Relaxed structures from a DFT study of an O vacancy near the interface of orthorhombic HfO2(100) on amorphous SiO2

They can include metastable forms and reference structures, such as a clean host or a free molecule. Learned potentials proposed many of the starting structures, and made any amorphous part.

A reaction's end (HHf50O173Si37, charge +1), relaxed in r2SCAN:
261
Lattice="11.2608 0 0 0.0512 11.2991 0 0 0 25.829" pbc="T T T"
O 8.621 5.747 0.004
O 2.985 5.961 0.044
O 9.653 7.871 0.028
O 11.143 10.172 0.029
O 6.732 1.239 0.162
O 4.977 7.651 0.211
O 9.204 2.066 0.31
O 5.247 4.212 0.293
O 0.423 6.761 0.313
O 7.273 8.851 0.304
O 2.423 10.894 0.37
Hf 2.34 1.797 0.966
Hf 1.253 5.032 1.046
Hf 3.545 9.254 1.047
Hf 9.249 4.073 1.057
Hf 11.252 8.536 1.197
Hf 6.768 10.712 1.249
Hf 4.668 5.858 1.252
Hf 5.775 2.729 1.404
Hf 8.203 7.338 1.41
Hf 10.402 0.591 1.467
O 4.157 1.591 1.831
O 8.709 10.762 1.797
O 10.976 3.767 1.914
O 6.558 6.225 1.906
O 1.866 8.42 1.877
O 7.596 3.328 2.251
O 5.307 10.023 2.383
O 0.901 1.057 2.465
O 2.035 3.307 2.508
O 3.097 5.516 2.495
O 8.872 5.551 2.611
O 4.164 7.813 2.622
O 9.884 7.885 2.563
O 6.411 0.997 2.738
O 10.961 10.183 2.67
O 5.221 4.054 2.971
O 0.711 6.148 2.962
O 7.491 8.602 3.005
O 2.999 10.654 3.029
O 9.741 1.7 3.068
Hf 7.027 5.09 3.629
Hf 2.422 7.296 3.612
Hf 4.553 0.471 3.65
Hf 0.279 2.821 3.677
Hf 9.219 9.628 3.731
Hf 7.904 1.768 4.009
Hf 3.395 4.049 4
Hf 10.264 6.276 4.047
Hf 5.64 8.524 3.953
Hf 1.246 10.802 3.995
O 3.498 1.962 4.49
O 10.317 4.215 4.537
O 5.795 6.472 4.473
O 1.234 8.727 4.487
O 8.064 11.047 4.531
O 0.494 1.254 5.031
O 7.264 3.519 4.973
O 5.043 10.28 5.019
O 2.743 5.776 5.051
O 9.521 8.052 5.06
O 1.663 3.513 5.238
O 8.415 5.78 5.204
O 3.91 8.029 5.226
O 6.142 1.266 5.32
O 10.664 10.316 5.255
O 9.117 1.996 5.734
O 4.654 4.229 5.703
O 0.176 6.498 5.739
O 6.915 8.769 5.677
O 2.463 11.029 5.71
Hf 2.291 1.774 6.298
Hf 9.056 4.048 6.286
Hf 4.546 6.302 6.267
Hf 0.06 8.585 6.28
Hf 6.811 10.831 6.292
Hf 10.305 0.611 6.62
Hf 8.069 7.376 6.6
Hf 3.631 9.614 6.617
Hf 5.805 2.845 6.656
Hf 1.339 5.093 6.664
O 6.382 6.18 7.1
O 1.904 8.498 7.12
O 4.099 1.711 7.197
O 10.88 3.934 7.164
O 8.629 10.762 7.159
O 0.821 1.107 7.595
O 9.855 7.905 7.632
O 7.583 3.402 7.673
O 3.126 5.622 7.654
O 5.384 10.177 7.652
O 8.736 5.635 7.817
O 4.256 7.916 7.832
O 10.985 10.152 7.807
O 1.968 3.354 7.927
O 6.483 1.127 7.955
O 0.753 6.209 8.349
O 7.484 8.498 8.328
O 9.72 1.721 8.411
O 5.216 3.912 8.417
O 3.056 10.752 8.366
Hf 0.169 2.855 8.949
Hf 6.904 5.175 8.898
Hf 2.491 7.376 8.869
Hf 9.174 9.681 8.874
Hf 4.713 0.616 8.965
Hf 1.21 10.767 9.148
Hf 10.155 6.377 9.177
Hf 7.882 1.894 9.338
Hf 5.665 8.646 9.291
Hf 3.402 3.992 9.356
O 1.196 8.707 9.637
O 5.655 6.547 9.669
O 10.258 4.309 9.813
O 8.207 11.191 9.927
O 3.491 1.925 9.98
O 0.594 1.201 10.108
O 2.704 5.788 10.236
O 9.548 8.119 10.217
O 10.647 10.321 10.331
O 5.106 10.405 10.255
O 7.254 3.678 10.379
O 8.356 5.937 10.369
O 3.851 8.142 10.502
O 6.134 1.427 10.607
O 1.578 3.506 10.622
O 6.957 8.901 10.945
O 4.619 4.267 11.046
O 11.242 6.521 11.011
O 9.093 2.179 11.134
O 2.231 10.796 11.103
Hf 4.423 6.361 11.429
Hf 0.122 8.618 11.421
Hf 2.143 1.532 11.517
Hf 8.987 4.245 11.472
Hf 9.957 0.398 11.655
Hf 6.697 10.905 11.66
Hf 8.2 7.525 11.829
Hf 1.209 5.238 11.854
Hf 5.871 3.02 12.111
O 6.343 6.333 12.133
O 1.815 8.186 12.273
Hf 3.335 9.46 12.288
O 10.79 3.968 12.498
O 0.268 1.467 12.613
O 8.441 11.016 12.551
O 2.993 5.773 12.82
O 3.46 0.975 12.936
O 8.747 5.779 12.944
O 9.86 8.163 12.868
O 10.994 10.278 12.887
O 6.074 1.241 13.121
O 4.586 7.712 13.14
O 5.167 10.329 13.067
O 7.444 3.777 13.2
O 1.859 3.259 13.275
Si 0.241 2.857 13.42
O 7.265 8.236 13.53
O 4.506 3.392 13.568
Si 6.07 7.197 13.551
Si 4.773 0.483 13.771
O 0.784 5.831 13.771
Si 10.323 9.274 13.987
Si 7.792 5.134 14.114
O 2.709 9.84 14.149
Si 2.266 6.102 14.315
Si 3.137 3.483 14.386
O 6.449 5.971 14.589
O 0.315 8.698 14.812
O 10.885 2.667 14.854
O 9.203 9.697 15.071
O 2.874 4.864 15.173
O 2.543 7.421 15.179
Si 1.886 8.909 15.166
O 4.732 0.643 15.397
O 8.707 5.003 15.43
O 2.828 2.316 15.468
O 0.378 0.336 15.964
Si 10.987 1.786 16.212
Si 4.082 1.811 16.355
O 9.416 7.441 16.363
O 5.04 3.135 16.456
Si 9.388 5.85 16.645
Si 9.172 9.042 16.568
O 9.471 1.542 16.723
O 1.814 9.541 16.676
O 10.802 5.131 16.992
Si 0.587 10.494 17.13
O 0.54 2.711 17.26
O 7.468 3.134 17.282
O 7.748 9.348 17.334
O 10.434 9.702 17.37
Si 5.994 3.652 17.655
O 3.682 1.422 17.886
Si 8.656 2.269 17.917
O 6.035 5.25 17.954
O 8.594 5.641 18.015
Si 11.065 3.919 18.052
O 0.885 0.029 18.48
O 9.713 3.243 18.674
Si 7.252 5.932 18.816
Si 7.036 9.066 18.793
O 7.976 1.167 18.875
O 5.492 2.912 19.001
O 7.211 7.503 19.052
O 5.436 9.243 19.155
Si 4.245 1.947 19.337
O 0.726 4.425 19.251
O 1.338 6.986 19.686
O 7.815 10.004 19.858
O 10.019 0.057 20.02
Si 8.436 0.157 20.044
Si 0.356 11.009 19.954
O 0.559 9.435 20.124
O 4.777 0.68 20.169
O 7.365 5.261 20.262
Si 1.145 5.512 20.333
O 3.267 2.726 20.396
O 3.107 8.824 20.476
Si 1.574 8.304 20.603
Si 4.723 8.91 20.596
O 2.547 5.14 21.011
O 1.016 0.558 21.12
O 4.997 4.519 21.153
O 5.287 7.548 21.282
Si 3.533 3.968 21.442
O 8.03 0.78 21.469
Si 6.537 4.728 21.519
O 0.103 5.604 21.576
Si 4.718 0.285 21.742
O 5.123 10.019 21.718
O 7.203 3.313 21.843
O 1.072 7.974 22.118
O 3.277 0.493 22.385
Si 7.219 1.817 22.372
Si 1.703 0.72 22.555
O 5.746 1.193 22.603
O 6.534 5.797 22.748
Si 0.444 6.627 22.791
Si 5.525 7.07 22.813
O 3.423 3.689 23.053
O 1.419 2.176 23.212
O 4.118 6.748 23.532
O 1.218 10.912 23.635
O 10.367 6.714 23.688
O 6.244 8.223 23.728
O 8.007 1.996 23.776
O 1.635 6.182 23.785
Si 2.57 2.867 24.165
Si 2.857 6.936 24.551
O 3.359 1.746 25.008
H 8.643 11.176 25.036
O 2.684 8.447 25.122
Si 8.154 1.284 25.172
Si 5.923 8.681 25.222
Si 1.111 11.035 25.224
Si 10.192 6.346 25.266
O 1.931 3.558 25.57
O 10.731 4.752 25.555
O 5.252 10.121 25.589
O 0.524 1.2 25.765

A reaction's end (HHf50O173Si37, charge +1), relaxed in r2SCAN:
261
Lattice="11.2608 0 0 0.0512 11.2991 0 0 0 25.829" pbc="T T T"
O 9.654 8.015 0.017
O 11.163 10.227 0.038
O 6.735 1.068 0.11
O 2.898 5.977 0.134
O 4.919 7.641 0.237
O 5.074 4.188 0.306
O 0.364 6.801 0.321
O 7.215 8.867 0.259
O 2.401 10.966 0.356
Hf 2.462 1.811 0.986
Hf 9.084 4.256 1.011
Hf 1.124 4.998 0.973
Hf 3.545 9.292 1.103
Hf 11.239 8.578 1.222
Hf 6.768 10.703 1.23
Hf 5.988 2.783 1.272
Hf 4.646 5.831 1.283
Hf 10.275 0.568 1.426
Hf 8.181 7.438 1.411
O 4.265 1.672 1.763
O 10.859 3.644 1.768
O 8.711 10.638 1.78
O 6.558 6.235 1.878
O 1.844 8.463 1.906
O 0.869 1.085 2.289
O 2.008 3.366 2.439
O 7.659 3.373 2.441
O 5.297 10.07 2.395
O 3.149 5.566 2.596
O 8.839 5.641 2.587
O 9.882 7.916 2.575
O 6.47 1.035 2.698
O 4.131 7.893 2.651
O 10.945 10.213 2.67
O 5.259 4.079 2.946
O 0.689 6.104 2.917
O 9.687 1.628 3.019
O 7.461 8.619 3.023
O 3.005 10.768 2.951
Hf 4.616 0.542 3.605
Hf 0.245 2.84 3.57
Hf 7.006 5.129 3.647
Hf 2.409 7.299 3.619
Hf 9.208 9.658 3.75
Hf 1.253 10.835 3.932
Hf 7.878 1.84 4.031
Hf 3.414 4.075 3.992
Hf 10.258 6.293 4.034
Hf 5.617 8.571 3.97
O 3.488 1.984 4.43
O 10.281 4.216 4.471
O 5.772 6.515 4.478
O 1.229 8.763 4.476
O 8.048 11.08 4.528
O 0.494 1.278 4.921
O 5.022 10.336 5.005
O 7.232 3.579 5.052
O 2.731 5.807 5.086
O 9.511 8.079 5.065
O 1.648 3.539 5.189
O 8.427 5.812 5.2
O 3.895 8.064 5.237
O 10.659 10.344 5.246
O 6.126 1.31 5.283
O 9.122 2.035 5.722
O 4.637 4.257 5.699
O 0.178 6.521 5.711
O 6.9 8.806 5.687
O 2.438 11.05 5.675
Hf 2.284 1.8 6.24
Hf 9.05 4.085 6.283
Hf 4.537 6.338 6.273
Hf 0.06 8.615 6.265
Hf 6.804 10.87 6.278
Hf 10.294 0.632 6.591
Hf 1.349 5.11 6.646
Hf 8.067 7.409 6.599
Hf 3.616 9.656 6.603
Hf 5.809 2.888 6.656
O 10.879 3.965 7.139
O 6.382 6.202 7.096
O 1.896 8.534 7.119
O 4.091 1.733 7.157
O 8.622 10.79 7.152
O 0.808 1.142 7.531
O 9.858 7.933 7.628
O 5.378 10.207 7.636
O 7.6 3.429 7.692
O 3.131 5.643 7.667
O 8.734 5.67 7.816
O 4.249 7.947 7.829
O 10.978 10.182 7.799
O 6.485 1.159 7.927
O 1.97 3.378 7.899
O 0.753 6.235 8.332
O 7.486 8.527 8.328
O 3.049 10.79 8.349
O 9.722 1.738 8.4
O 5.221 3.936 8.41
Hf 4.714 0.647 8.937
Hf 0.169 2.878 8.919
Hf 6.912 5.202 8.899
Hf 2.486 7.403 8.863
Hf 9.177 9.707 8.868
Hf 1.207 10.784 9.13
Hf 10.16 6.404 9.172
Hf 7.887 1.922 9.331
Hf 3.396 4.023 9.34
Hf 5.663 8.673 9.282
O 1.188 8.73 9.634
O 5.659 6.574 9.664
O 10.259 4.328 9.801
O 8.207 11.213 9.924
O 3.499 1.952 9.958
O 0.624 1.227 10.064
O 2.703 5.818 10.232
O 9.547 8.147 10.215
O 5.107 10.437 10.231
O 10.651 10.351 10.336
O 7.26 3.705 10.382
O 8.366 5.957 10.374
O 3.852 8.169 10.499
O 6.136 1.454 10.58
O 1.582 3.533 10.596
O 6.949 8.916 10.945
O 4.617 4.288 11.033
O 11.246 6.545 11.003
O 9.094 2.196 11.13
O 2.231 10.812 11.092
Hf 4.429 6.384 11.421
Hf 0.119 8.644 11.425
Hf 2.156 1.55 11.489
Hf 8.996 4.264 11.476
Hf 6.694 10.928 11.637
Hf 9.942 0.41 11.665
Hf 1.218 5.259 11.836
Hf 8.197 7.54 11.83
Hf 5.881 3.046 12.093
O 6.347 6.335 12.133
O 1.814 8.209 12.27
Hf 3.337 9.482 12.282
O 10.806 3.979 12.488
O 0.278 1.479 12.583
O 8.427 11.026 12.554
O 3.001 5.786 12.807
O 3.467 0.99 12.919
O 9.864 8.162 12.867
O 10.963 10.291 12.914
O 8.754 5.788 12.962
O 6.081 1.26 13.088
O 4.593 7.724 13.134
O 5.172 10.347 13.052
O 1.895 3.262 13.239
O 7.454 3.786 13.199
Si 0.278 2.868 13.393
O 7.266 8.24 13.529
O 4.532 3.406 13.568
Si 6.072 7.199 13.551
Si 4.785 0.505 13.751
O 0.793 5.836 13.757
Si 10.315 9.258 14.005
Si 7.798 5.135 14.129
O 2.717 9.851 14.147
Si 2.275 6.103 14.302
Si 3.156 3.487 14.372
O 6.452 5.978 14.593
O 0.328 8.697 14.81
O 10.996 2.684 14.852
O 9.191 9.604 15.115
O 2.878 4.865 15.158
O 2.561 7.421 15.163
Si 1.901 8.905 15.156
O 4.768 0.674 15.377
O 2.854 2.325 15.464
O 8.682 4.978 15.466
O 0.399 0.296 15.948
Si 11.042 1.763 16.181
Si 4.108 1.82 16.354
O 9.501 7.351 16.415
O 5.04 3.16 16.515
O 9.494 1.557 16.596
Si 9.208 8.94 16.612
Si 9.395 5.767 16.704
O 1.835 9.513 16.676
O 10.794 5.012 17.024
Si 0.602 10.46 17.121
O 0.575 2.629 17.293
O 7.487 3.098 17.273
O 7.795 9.144 17.428
O 10.455 9.662 17.381
Si 6.03 3.606 17.718
Si 8.672 2.181 17.836
O 3.712 1.37 17.871
Si 11.068 3.812 18.094
O 6.09 5.178 18.135
O 8.627 5.58 18.1
O 0.943 11.29 18.474
O 8.018 0.973 18.674
O 9.716 3.103 18.68
Si 7.099 8.915 18.902
O 5.566 2.781 19.027
Si 7.334 5.809 19.005
O 5.485 9.089 19.185
Si 4.282 1.858 19.331
O 0.7 4.333 19.312
O 7.312 7.379 19.317
O 1.29 6.919 19.671
O 7.833 9.944 19.916
Si 0.354 10.962 19.938
O 10.025 0.026 20.04
Si 8.438 0.116 19.973
O 0.54 9.384 20.11
O 4.784 0.589 20.176
Si 1.186 5.447 20.34
O 3.292 2.669 20.357
O 7.475 5.037 20.418
O 3.09 8.763 20.388
Si 1.563 8.248 20.56
Si 4.698 8.809 20.594
O 2.658 5.119 20.899
O 1.053 0.507 21.09
O 5.106 4.325 21.221
O 7.983 0.926 21.267
O 5.187 7.441 21.32
Si 3.582 3.911 21.39
O 0.202 5.522 21.636
Si 6.61 4.598 21.708
O 5.062 9.925 21.722
Si 4.753 0.208 21.752
O 1.12 7.933 22.095
O 7.256 3.267 22.338
O 3.315 0.515 22.389
Si 1.738 0.671 22.516
Si 7.306 1.666 22.502
O 5.812 1.047 22.636
O 6.5 5.776 22.824
Si 0.467 6.619 22.802
Si 5.462 7.02 22.859
O 3.353 3.67 22.993
O 1.38 2.103 23.235
O 4.074 6.702 23.617
O 1.253 10.842 23.583
O 10.367 6.797 23.654
O 6.16 8.218 23.729
O 8.23 1.351 23.798
O 1.605 6.186 23.854
Si 2.569 2.857 24.137
Si 2.818 6.948 24.633
H 0.303 1.81 24.773
O 3.366 1.75 24.974
Si 10.157 6.476 25.24
O 2.627 8.477 25.158
Si 5.839 8.674 25.222
Si 1.149 10.965 25.164
Si 8.236 1.654 25.391
O 0.466 1.234 25.546
O 1.867 3.53 25.506
O 10.644 4.83 25.515
O 5.151 10.096 25.612
O 7.763 3.226 25.696
O 8.593 5.944 25.792

A reaction's end (HHf50O173Si37, charge +1), relaxed in r2SCAN:
261
Lattice="11.2608 0 0 0.0512 11.2991 0 0 0 25.829" pbc="T T T"
O 3.089 6.052 0.048
O 9.75 7.967 0.065
O 11.154 10.246 0.113
O 6.747 1.153 0.208
O 10.798 4.91 0.189
O 0.585 6.939 0.193
O 5.095 7.654 0.222
O 7.355 8.914 0.247
O 5.245 4.236 0.331
O 2.441 10.939 0.357
Hf 2.295 1.91 0.941
Hf 9.085 4.164 1.047
Hf 1.462 5.233 1.008
Hf 3.595 9.322 1.03
Hf 4.755 5.897 1.296
Hf 0.041 8.6 1.255
Hf 6.809 10.685 1.298
Hf 5.816 2.752 1.418
Hf 8.235 7.418 1.396
Hf 10.425 0.66 1.523
O 10.421 2.816 1.668
O 8.748 10.783 1.803
O 4.109 1.742 1.865
O 6.634 6.235 1.923
O 1.94 8.441 1.862
O 7.623 3.292 2.408
O 1.737 3.473 2.399
O 5.272 10.063 2.38
O 0.985 1.045 2.498
O 3.107 5.534 2.474
O 8.874 5.605 2.618
O 4.211 7.814 2.624
O 9.876 7.95 2.586
O 11.01 10.21 2.697
O 6.381 1.009 2.756
O 0.686 6.208 2.884
O 5.229 4.114 2.981
O 7.464 8.719 2.958
O 3.01 10.656 3.052
O 9.721 1.329 3.381
Hf 4.53 0.506 3.647
Hf 0.128 2.75 3.622
Hf 2.449 7.354 3.612
Hf 7.039 5.115 3.677
Hf 9.238 9.733 3.729
Hf 3.348 4.066 3.991
Hf 10.256 6.335 4.027
Hf 5.645 8.577 3.963
Hf 1.262 10.843 4.015
Hf 7.861 1.769 4.076
O 10.264 4.214 4.431
O 3.443 2.005 4.456
O 5.807 6.512 4.479
O 1.229 8.743 4.483
O 7.961 11.018 4.569
O 2.731 5.811 5.022
O 5.026 10.321 5.03
O 0.498 1.309 5.053
O 7.229 3.567 5.053
O 9.496 8.109 5.057
O 1.633 3.556 5.209
O 8.435 5.815 5.211
O 3.894 8.061 5.218
O 6.11 1.303 5.338
O 10.667 10.354 5.273
O 4.602 4.249 5.682
O 0.157 6.514 5.718
O 6.867 8.774 5.704
O 2.462 11.072 5.727
O 9.068 2.035 5.811
Hf 2.268 1.833 6.292
Hf 9.034 4.08 6.304
Hf 4.541 6.331 6.258
Hf 0.043 8.614 6.279
Hf 6.79 10.857 6.315
Hf 10.292 0.645 6.635
Hf 1.332 5.116 6.641
Hf 8.06 7.41 6.602
Hf 3.617 9.646 6.622
Hf 5.792 2.89 6.668
O 10.871 3.957 7.138
O 6.373 6.188 7.096
O 1.89 8.527 7.116
O 4.086 1.743 7.19
O 8.618 10.786 7.17
O 0.815 1.137 7.597
O 3.114 5.654 7.637
O 9.85 7.932 7.632
O 7.583 3.436 7.707
O 5.364 10.2 7.666
O 8.724 5.67 7.823
O 4.248 7.938 7.829
O 10.974 10.18 7.817
O 1.961 3.387 7.907
O 6.474 1.161 7.958
O 0.744 6.233 8.337
O 7.476 8.524 8.335
O 9.72 1.737 8.436
O 5.206 3.953 8.413
O 3.046 10.772 8.376
Hf 0.167 2.882 8.945
Hf 6.905 5.204 8.907
Hf 2.48 7.403 8.861
Hf 9.165 9.708 8.883
Hf 4.705 0.642 8.961
Hf 10.152 6.403 9.177
Hf 1.201 10.791 9.151
Hf 7.878 1.919 9.348
Hf 3.391 4.023 9.348
Hf 5.654 8.673 9.299
O 1.187 8.729 9.639
O 5.654 6.576 9.673
O 10.241 4.33 9.799
O 8.195 11.212 9.937
O 3.487 1.956 9.969
O 0.601 1.228 10.104
O 2.706 5.82 10.228
O 9.542 8.144 10.22
O 5.106 10.436 10.255
O 10.641 10.35 10.347
O 7.248 3.704 10.388
O 8.356 5.958 10.38
O 3.847 8.169 10.512
O 6.128 1.452 10.606
O 1.567 3.542 10.586
O 4.607 4.286 11.042
O 11.243 6.547 11.001
O 6.948 8.917 10.954
O 9.085 2.199 11.149
O 2.224 10.812 11.114
Hf 4.428 6.386 11.429
Hf 0.114 8.643 11.425
Hf 2.153 1.552 11.501
Hf 8.988 4.265 11.48
Hf 9.949 0.418 11.678
Hf 6.691 10.925 11.66
Hf 1.221 5.274 11.837
Hf 8.194 7.538 11.835
Hf 5.878 3.041 12.101
O 6.342 6.331 12.145
O 1.803 8.206 12.284
Hf 3.322 9.477 12.312
O 10.81 3.993 12.472
O 0.281 1.488 12.609
O 8.43 11.031 12.563
O 2.995 5.81 12.815
O 3.466 1.001 12.925
O 9.866 8.159 12.863
O 10.965 10.291 12.918
O 8.752 5.788 12.964
O 6.074 1.259 13.118
O 5.16 10.346 13.069
O 1.913 3.296 13.193
O 7.455 3.782 13.193
O 4.593 7.723 13.152
Si 0.298 2.897 13.377
O 7.263 8.241 13.532
O 4.545 3.431 13.576
Si 6.073 7.197 13.564
Si 4.772 0.503 13.766
O 0.786 5.847 13.759
Si 10.309 9.257 14.002
Si 7.801 5.125 14.129
O 2.699 9.854 14.177
Si 2.263 6.128 14.311
Si 3.155 3.518 14.35
O 6.467 5.977 14.605
O 0.31 8.702 14.826
O 11.085 2.754 14.857
O 9.164 9.585 15.091
O 2.876 4.885 15.154
O 2.535 7.437 15.193
Si 1.874 8.924 15.199
O 4.712 0.655 15.391
O 2.822 2.344 15.414
O 8.702 4.93 15.447
O 0.381 0.3 15.94
Si 11.082 1.794 16.153
Si 4.034 1.813 16.34
O 9.479 7.319 16.407
O 9.511 1.646 16.484
O 5.017 3.104 16.539
Si 9.165 8.909 16.581
Si 9.396 5.731 16.689
O 1.776 9.537 16.719
O 10.801 5.001 17.043
Si 0.522 10.479 17.14
O 0.609 2.628 17.29
O 7.46 2.99 17.338
O 7.726 9.1 17.349
O 10.385 9.654 17.37
O 3.538 1.408 17.835
Si 8.719 2.123 17.798
Si 5.999 3.477 17.77
O 8.588 5.494 18.048
Si 11.084 3.79 18.1
O 6.045 5.044 18.194
O 0.691 0.062 18.489
O 8.212 0.79 18.538
O 9.739 3.048 18.671
Si 7.043 8.845 18.82
O 5.519 2.588 19.04
Si 7.314 5.731 18.971
O 5.439 9.035 19.128
O 7.261 7.307 19.204
Si 4.133 1.797 19.311
O 0.717 4.3 19.32
O 1.264 6.89 19.69
O 7.797 9.839 19.848
Si 8.475 11.295 19.918
Si 0.313 10.957 19.995
O 4.413 0.413 20.068
O 0.682 9.407 20.059
Si 1.214 5.41 20.348
O 10.018 11.144 20.272
O 3.287 2.674 20.403
O 7.531 5.016 20.401
O 3.135 8.607 20.5
Si 1.569 8.205 20.59
Si 4.742 8.759 20.586
O 2.707 5.131 20.878
O 0.993 0.553 21.115
O 7.766 0.906 21.052
O 5.148 4.348 21.198
O 5.378 7.443 21.289
Si 3.624 3.929 21.408
Si 4.566 0.142 21.66
Si 6.656 4.596 21.686
O 0.261 5.443 21.666
O 5.113 9.915 21.675
O 0.995 7.923 22.092
Si 7.11 1.638 22.288
O 7.269 3.234 22.29
O 3.194 0.296 22.449
O 5.563 1.198 22.365
Si 1.649 0.686 22.569
O 6.622 5.762 22.816
Si 0.51 6.55 22.824
Si 5.63 7.041 22.832
O 3.422 3.715 23.016
O 1.442 2.172 23.188
O 4.223 6.73 23.543
O 7.885 1.12 23.619
O 10.448 6.555 23.75
O 6.314 8.241 23.711
O 1.098 10.928 23.661
O 1.762 6.211 23.778
Si 2.572 2.908 24.132
Si 2.965 7.001 24.528
O 3.35 1.81 25.015
Si 8.008 1.636 25.111
O 2.833 8.514 25.073
Si 5.983 8.706 25.202
Si 1.1 11.086 25.25
O 8.133 3.183 25.433
Si 10.28 6.44 25.363
O 1.935 3.669 25.502
H 9.225 0.915 25.592
O 5.287 10.126 25.596
O 0.537 1.265 25.762
O 8.669 5.912 25.799
